[PBEsol+D3] B6Sb (space group R-3m): mean electron effective mass = 0.22 electron masses
[rVV10] Li2SeI6 (space group R-3): mean electron effective mass = 0.66 electron masses
[r2SCAN] cesium ytterbium bromide (Cs2YbBr4) (space group I4/mmm): mean electron effective mass = 0.37 electron masses
[PBEsol] InGa4P4As (space group Cm): mean electron effective mass = 0.08 electron masses
[mTASK] Cu2CrS4 (space group P-42m): mean electron effective mass = 2.25 electron masses
[PBEsol] RbKPtTe2 (space group Imm2): mean electron effective mass = 0.40 electron masses
[r2SCAN+D3(BJ)] WMo2Se3Te3 (space group Cm), 2D sheet, 1L: mean electron effective mass = 0.47 electron masses
[r2SCAN] Al2Si2S5O (space group Cm) (remark: doubtful): mean electron effective mass = 0.45 electron masses
[rVV10] tin platinum sulfide (SnPt3S8) (space group P2/m): mean electron effective mass = 0.45 electron masses
[r2SCAN] BaAg2SiSe2Te2 (space group C2): mean electron effective mass = 0.44 electron masses
[r2SCAN] platinum tin selenide (PtSnSe) (space group Pca21): mean electron effective mass = 0.16 electron masses
[r2SCAN+rVV10] Ba2HfS2Se2 (space group I4/mmm): mean electron effective mass = 0.27 electron masses